Simulation summary

Calculations on charge-compensated Ca-doped tetragonal Hf₀.₅Zr₀.₅O₂ (P42/nmc) with Ca on 3.12% of cation sites and vacancies on 1.56% of O sites (epitaxially strained to the (111) plane of the polar phase at -1% biaxial strain, in its own lowest-energy orientation, single Zr₁₆Hf₁₅CaO₆₃ SQS) with r2SCAN+rVV10 (remark: the tetragonal cell is distorted, and is tetragonal only on average) yield a mean Born effective charge of Ca of 2.53 e, a mean Born effective charge of Hf of 5.22 e, a mean Born effective charge of Zr of 5.37 e and a mean Born effective charge of O of -2.65 e.
Calculations on P21/c HfO₂ with 3.12% of the cations replaced by Ca, charge-balanced by O vacancies at 1.56% site concentration (epitaxially strained to the (001) plane of the polar phase at -3% biaxial strain, in its own lowest-energy orientation, single Hf₃₁CaO₆₃ SQS) with r2SCAN+rVV10 yield a mean Born effective charge of Ca of 2.59 e, a mean Born effective charge of Hf of 5.12 e and a mean Born effective charge of O of -2.56 e.
Calculations on calcium-doped HfO₂ in the polar Pca2_1 phase, Ca on 9.38% of cation sites with compensating V_O on 4.69% of O sites (no applied stress, one SQS realization with cell contents Hf₂₉Ca₃O₆₁) with r2SCAN+rVV10 (remark: the polar phase is strongly distorted; a more distorted form of the stress-free polar phase is lower) yield a mean Born effective charge of Ca of 2.53 e, a mean Born effective charge of Hf of 5.11 e and a mean Born effective charge of O of -2.55 e.
Calculations on P21/c HfO₂ with 6.25% of the cations replaced by Ca, charge-balanced by O vacancies at 3.12% site concentration (epitaxially strained to the (001) plane of the polar phase at -2% biaxial strain, in its own lowest-energy orientation, single Hf₃₀Ca₂O₆₂ SQS) with r2SCAN+rVV10 yield a mean Born effective charge of Ca of 2.55 e, a mean Born effective charge of Hf of 5.08 e and a mean Born effective charge of O of -2.54 e.